{"compound": "amorphous Ga2O3", "system": "Ga atom (bonded to 4 O; 3.10 Å from the defect) at an O vacancy holding two H (charge +2; as one H on metal and a hydroxyl; the missing O was bonded to 3 Ga; nearest metals Ga at 1.8 Å, Ga at 1.8 Å, Ga at 2.6 Å, Ga at 3.1 Å and Ga at 3.5 Å)", "method": "HSE06 on r2SCAN geometries", "remark": "such values missed their lab check; a learned potential made the glass", "⁷¹Ga quadrupole coupling constant (C_Q) [MHz]": -13.7}
{"compound": "amorphous In-Ga-Zn-O (In:Ga:Zn = 1:2:1)", "system": "Ga atom (bonded to 4 O; 3.94 Å from the defect) at interstitial H (charge -1; as H on metal; nearest metals Zn at 1.7 Å, In at 2.0 Å, In at 2.6 Å, Zn at 3.0 Å and Ga at 3.1 Å)", "method": "LAK on r2SCAN geometries", "remark": "such values missed their lab check; a learned potential made the glass; usually not the lowest form at this charge", "⁷¹Ga quadrupole coupling constant (C_Q) [MHz]": -11.4}
{"compound": "low-density a-InGaZnO₄ (ρ = 5.53 g/cm³)", "system": "Ga atom (bonded to 5 O; 3.67 Å from the defect) at an O vacancy holding one H (charge -1; as H on metal; the missing O was bonded to 1 Ga and 3 Zn; nearest metals Zn at 2.0 Å, Ga at 2.2 Å, Zn at 2.5 Å, Zn at 2.5 Å and Zn at 2.7 Å)", "method": "LAK on r2SCAN geometries", "remark": "such values missed their lab check; a learned potential made the glass; it may ionize in a larger cell; metals trap two of the electrons, and in HSE06 such forms are almost never as stable as charge +1", "⁷¹Ga quadrupole coupling constant (C_Q) [MHz]": -8.7}
{"compound": "amorphous In-Ga-O with In:Ga = 1:2", "system": "Ga atom (bonded to 5 O; 3.75 Å from the defect) at interstitial H (charge -1; as H on metal; nearest metals In at 1.9 Å, In at 1.9 Å, Ga at 2.7 Å, Ga at 2.8 Å and Ga at 3.3 Å)", "method": "r2SCAN", "remark": "such values missed their lab check; a learned potential made the glass; usually not the lowest form at this charge", "⁷¹Ga quadrupole coupling constant (C_Q) [MHz]": 22.9, "ηQ": 0.70}